First-principles data

r²SCAN+rVV10 predicts that a wurtzite-phase GaN (0001) layer between two grounded Hf-terminated HfN (111) contacts (B1-phase HfN strained in plane to the film's lattice parameters, 8 cation layers in the film, monodomain) (remark: not checked against measurements; an interface reacted; a band edge is near the Fermi level in r2SCAN+rVV10, so carriers may spill into the film) has a mid-film out-of-plane polarization as a fraction of the bulk value of 97 %.
r²SCAN+rVV10 predicts that a shorted capacitor of polar (Pca21) Hf0.5Zr0.5O2 (001) between Mo(110) electrodes (8 cation planes thick, ordered alloy, bcc Mo strained to fit the film, abrupt single-domain model, polarization counted from cubic fluorite, with 1/6 O added for each outermost cation at its top interface, polarized toward the top interface) (remark: not checked against measurements) has a mid-film out-of-plane polarization as a fraction of the bulk value of 100 %.
r²SCAN+rVV10 predicts that a short-circuited metal-ferroelectric-metal capacitor with (001)-oriented Pca21 Hf$_{0.5}$Zr$_{0.5}$O$_{2}$ and IrAl(110) electrodes (8-cation-layer film, cation-ordered, IrAl electrodes (CsCl structure) strained to the film's lattice, monodomain, sharp interfaces, polarization referenced to the cubic fluorite phase) (remark: not checked against measurements) has a mid-film out-of-plane polarization as a fraction of the bulk value of 104 %.
r²SCAN+rVV10 predicts that a shorted capacitor of polar (Pca21) Hf0.5Zr0.5O2 (001) between Ti-ended TiN(111) electrodes (8 cation planes thick, ordered alloy, rock-salt TiN strained to fit the film, abrupt single-domain model, polarization counted from cubic fluorite, with 1 O removed for each outermost cation at its top interface, polarized away from the top interface) (remark: not checked against measurements; the film became distorted at an interface) has a mid-film out-of-plane polarization as a fraction of the bulk value of 86 %.
r²SCAN+rVV10 predicts that an MFM capacitor at 0 V (ferroelectric: tetragonal P4mm PbZr$_{0.5}$Ti$_{0.5}$O$_{3}$ (001), both electrodes: Ag (001)) (17 cation planes thick, ending in (Zr,Ti)O2, ordered alloy, fcc Ag strained to fit the film, abrupt single-domain model) (remark: not checked against measurements; a band edge is near the Fermi level in r2SCAN+rVV10, so carriers may spill into the film) has a mid-film out-of-plane polarization as a fraction of the bulk value of 86 %.
r²SCAN+rVV10 gives a metal–ferroelectric–metal stack (P4mm BaTiO$_{3}$ (001) film, NiAl (001) electrodes with Ni termination, short-circuited) (16 cation planes thick, ending in TiO2 below and BaO above, CsCl-type NiAl strained to fit the film, abrupt single-domain model, polarized toward the top interface) (remark: not checked against measurements; a band edge is near the Fermi level in r2SCAN+rVV10, so carriers may spill into the film) a mid-film out-of-plane polarization as a fraction of the bulk value of 99 %.